DFT results

* gaseous B(NH2)3⁺, doublet, cation of: triaminoborane: ωB97X-D3(BJ) Hirshfeld charge of the boron atom 0.28 e, minimum Hirshfeld fragment charge q(NH₂) of one amido ligand 0.07 e, max. Hirshfeld charge per NH2 ligand 0.33 e, Hirshfeld atomic spin population of boron 0.01, lowest Hirshfeld spin population of any NH2 ligand -0.02, maximum Hirshfeld spin population on a single amido ligand 0.51
* gaseous BMeBr2⁺, doublet, cation of: dibromo(methyl)borane: ωB97X-D3(BJ) Hirshfeld charge of the boron atom 0.22 e, q$_{Hirshfeld}$(CH₃) 0.12 e, Hirshfeld partial charge on each bromine atom 0.33 e, Hirshfeld atomic spin population of boron 0.02, Hirshfeld spin population on the methyl ligand 0.00, Hirshfeld ρ$_{s}$ per Br atom 0.49
* gaseous BEtCl⁻, singlet, anion of: chloro(ethyl)boron: ωB97X-D3(BJ) Hirshfeld charge of the boron atom -0.35 e, ethyl ligand charge (Hirshfeld) -0.32 e, Hirshfeld charge of the chlorine atom -0.32 e
* gaseous BH(OH)⁻, singlet, anion of: hydrido(hydroxo)boron: ωB97X-D3(BJ) Hirshfeld charge of the boron atom -0.58 e, Hirshfeld charge of the monatomic H ligand on the B center -0.17 e, charge on the hydroxy group from Hirshfeld population analysis -0.25 e
* gaseous BCl3(OH2)⁻, doublet, in loosely held pieces, anion of: aquatrichloroboron: ωB97X-D3(BJ) Hirshfeld charge of the boron atom 0.07 e, lowest Hirshfeld partial charge on any Cl atom -0.30 e, highest net charge on an individual chlorine atom from Hirshfeld population analysis -0.26 e, Hirshfeld atomic spin population of boron 0.02, lowest Hirshfeld spin population among the chlorine atoms 0.00, maximum Hirshfeld atomic spin population for Cl 0.01
* gaseous B(OMe)3⁺, doublet, cation of: trimethoxyborane: ωB97X-D3(BJ) Hirshfeld charge of the boron atom 0.37 e, lowest Hirshfeld charge on a single methoxo ligand 0.06 e, max. Hirshfeld charge per OMe ligand 0.51 e, Hirshfeld atomic spin population of boron 0.01, min. Hirshfeld spin population of one OCH3 group 0.04, highest single-ligand methoxide spin population (Hirshfeld analysis) 0.90
* gaseous BOF2⁺, triplet, cation of: difluorooxoboron: ωB97X-D3(BJ) Hirshfeld charge of the boron atom 0.60 e, Hirshfeld charge of the oxygen atom 0.43 e, Hirshfeld partial charge on each fluorine atom -0.02 e, Hirshfeld atomic spin population of boron 0.05, Hirshfeld atomic spin population of oxygen 1.90, Hirshfeld ρ$_{s}$ per F atom 0.03
* gaseous B(OEt)⁻, doublet, in loosely held pieces, anion of: ethoxoboron: ωB97X-D3(BJ) Hirshfeld charge of the boron atom -0.42 e, Hirshfeld atomic spin population of boron 0.00
* gaseous BO⁺, singlet, cation of: boron monoxide: ωB97X-D3(BJ) Hirshfeld charge of the boron atom 1.08 e, Hirshfeld charge of the oxygen atom -0.09 e
* gaseous B(OEt)2, name: diethoxoboron: ωB97X-D3(BJ) Hirshfeld charge of the boron atom 0.15 e, Hirshfeld charge on each ethoxo ligand -0.07 e, Hirshfeld atomic spin population of boron 0.77, lowest Hirshfeld spin population on one ethoxo ligand 0.10, highest Hirshfeld spin population on one ethoxo ligand 0.14